Computed values

crystal  system  theory  remark  transition-state energy (relative to the separated reactants) [eV]  activation barrier (from the adsorbed state) [eV]
amorphous SiO2 with 4.1 OH per 100 Å² of surface  reaction [CHO2]* + Ru(tmm)(CO)3 → [CHO2]Ru(tmm)(CO)2* + CO (Ru(tmm)(CO)3 = tricarbonyl(trimethylenemethane)ruthenium) at a full inhibitor layer of HCOOH (bound by HCOOH + OH* → CHO2* + H2O; 4.1 per nm²), 1.45 nm² cell  ωB97M-V//r2SCAN+rVV10  not checked against measurements; an unconfirmed saddle; one patch of a glass that a learned potential made; the slab has a lower form  1.25  1.82